DFT results

With DFT-r2SCAN, we obtain for a sheet of PbO (-1.2% uniaxial strain in its plane, at right angles to a shortest lattice vector) an ionisation energy of 5.02 eV. Calculations on an isolated sheet of As (-2% biaxial strain in its plane) with DFT-PBEsol yield an ionisation energy of 4.05 eV. With rVV10, we obtain for an isolated sheet of Bi2Ga2As3Br3 (remark: doubtful) an ionisation energy of 5.78 eV. Calculations on an isolated sheet of InGaSe2 (+0.8% uniaxial strain in its plane, at right angles to a shortest lattice vector) with SCAN (remark: doubtful) yield an ionisation energy of 6.06 eV.